{"formula": "silanol-terminated SiO2 (α-cristobalite, (101) face) with 4.9 single ≡Si–OH sites per nm²", "case": "C atom (in a molecule with no bond to the surface; bonded to 3 C) of intact adsorbed benzaldehyde, coverage 0.61 per nm²", "xc": "r2SCAN ΔSCF on r2SCAN+rVV10 geometries", "remark": "its lab check passed, but had no case like this", "binding energy Eb of the carbon 1s level with respect to the vacuum level of the surface without adsorbates (calibrated to one measured line) [eV]": 290.83}
{"formula": "clean Cu(111)", "case": "C atom (bonded to H and 2 N; C-N 1.32 to 1.34 Å) of intact adsorbed 1,2,4-triazole, coverage 1.14 per nm²", "xc": "PBEsol ΔSCF on r2SCAN+rVV10 geometries", "remark": "its lab check passed, but had no case like this; a charge-transfer final state, so the main line may lie higher", "binding energy Eb of the carbon 1s level with respect to the Fermi energy after calibration to one experimental line [eV]": 286.49}
{"formula": "Ru(0001), with a quarter layer of O in hcp hollows (2×2)", "case": "C atom (in C7H9Ru; bonded to H, 2 C and Ru; one of 4 alike) of the adsorbed product of the step Ru(EtCp)2 → Ru(EtCp)* + EtCp*, coverage 0.99 per nm²", "xc": "PBEsol ΔSCF on r2SCAN+rVV10 geometries", "remark": "its lab check passed, but had no case like this; the product may have lower forms", "binding energy Eb of the carbon 1s level with respect to the Fermi energy after calibration to one experimental line [eV]": 284.85}
{"formula": "half-monolayer (2×1) phase of O in triply coordinated sites on Mo(110)", "case": "C atom (bonded to H and 2 C; one of 5 alike) of intact adsorbed benzaldehyde, coverage 0.89 per nm²", "xc": "PBEsol ΔSCF on r2SCAN+rVV10 geometries", "remark": "its lab check passed, but had no case like this", "binding energy Eb of the carbon 1s level with respect to the Fermi energy after calibration to one experimental line [eV]": 283.94}